HSE06+D3(BJ) run on layered hexagonal aluminium nitride finished: theoretical bandgap = 4.7 eV [observed: AlN (adamantine, P63mc): band gap 6.2 eV (300 K)]
GGA-PBEsol run on EuSe (europium monoselenide) (space group Fm-3m), on the lattice of EuS finished: theoretical bandgap = 0.0 eV [observed: unstrained EuSe (NaCl structure, Fm-3m): optical gap 1.85 eV (300 K, absorption edge, optical absorption)]
optB88-vdW run on PdNiSi2 (space group P4mm), at 3 GPa finished: theoretical bandgap = 0.0 eV
GGA-PBE run on BaTiO3 (space group Amm2), +2% biaxial strain in the (100) plane finished: theoretical bandgap = 2.3 eV [observed: unstrained BaTiO3 (tetragonal, P4mm): band gap 3.2 eV]
GGA-PBE run on Si2GeSn (space group P3m1), +1% biaxial strain in the (0001) plane finished: theoretical bandgap = 0.0 eV
HSE06@PBE run on Li2HOI (space group Pnma) finished: theoretical bandgap = 5.4 eV
GFN1-xTB (tight binding) run on wurtzite boron nitride, +2.4% uniaxial strain along [1-100] finished: theoretical bandgap = 9.0 eV [observed: unstrained BN (phase not stated): band gap 6.4 eV (300 K, indirect)]
r²SCAN run on baddeleyite titanium(IV) oxide finished: theoretical bandgap = 2.6 eV [observed: TiO2 (anatase, I41/amd): band gap 3.2 eV (bulk)]
GGA-PBE run on TiPtSi (space group Pnma), -3% biaxial strain in the (001) plane finished: theoretical bandgap = 0.0 eV
HSE06@PBE run on BaPbZr2O6 (space group Pmm2), at 2.5 GPa finished: theoretical bandgap = 4.9 eV
WC run on Hf4ZrN5 (space group I4/mmm) finished: theoretical bandgap = 0.0 eV
GGA-PBEsol run on Si3CSn2 (space group P3m1), +4.5% biaxial strain in the (0001) plane, other dimensions held finished: theoretical bandgap = 0.0 eV